Calculated properties

Ca<sub>3</sub>Pt<sub>2</sub>Ga<sub>3</sub> (No. 63)
functional: DFT-r2SCAN
colour CIELAB (L*): 76
colour CIELAB (a*): 0.00
colour CIELAB (b*): 2
colour CIELAB (C*): 2

Chevrel phase ErMo<sub>6</sub>S<sub>8</sub>
functional: DFT-r2SCAN
colour CIELAB (L*): 74
colour CIELAB (a*): -1
colour CIELAB (b*): 7
colour CIELAB (C*): 7

Mn<sub>2</sub>Co<sub>3</sub>Zn<sub>3</sub> (No. 47)
functional: DFT-r2SCAN
colour CIELAB (L*): 80
colour CIELAB (a*): 2
colour CIELAB (b*): 4
colour CIELAB (C*): 4

Mg<sub>2</sub>InN (No. 166)
functional: DFT-r2SCAN
colour CIELAB (L*): 85
colour CIELAB (a*): 0.00
colour CIELAB (b*): 6
colour CIELAB (C*): 6

Zn3Al4 (P6/mmm)
functional: DFT-r2SCAN
colour CIELAB (L*): 96
colour CIELAB (a*): 0.00
colour CIELAB (b*): 0.00
colour CIELAB (C*): 0.00

La<sub>3</sub>Hf (No. 139)
functional: DFT-r2SCAN
colour CIELAB (L*): 88
colour CIELAB (a*): -1
colour CIELAB (b*): 2
colour CIELAB (C*): 2

zirconium ditelluride (ZrTe<sub>2</sub>) (No. 186)
functional: r2SCAN+rVV10
colour CIELAB (L*): 63
colour CIELAB (a*): 17
colour CIELAB (b*): 11
colour CIELAB (C*): 20

CaMgIn (No. 189)
functional: DFT-r2SCAN
colour CIELAB (L*): 84
colour CIELAB (a*): 2
colour CIELAB (b*): 2
colour CIELAB (C*): 3